Simulation summary

compound, symmetry, theory, net magnetization [μB/atom]
monoclinic As3LiSn2, "Cc, monoclinic", r²SCAN, 0.0